- NaInS2 (R-3m): PBE density 3.88 g/cc, E_compound − E_competing phases -52 meV/atom, cohesive energy 3.26 eV per atom
- AlIrTh (#189): r2SCAN mean atomic volume 20.6 A^3/atom